- Fe7Si [I4/mmm]: SCAN+rVV10 (remark: doubtful: it includes the strain energy of another functional's geometry) energy of formation -0.16 eV/atom
- As8Hf3Sc5 [R-3m]: N12 (remark: doubtful: it includes the strain energy of another functional's geometry) energy of formation -1.17 eV/atom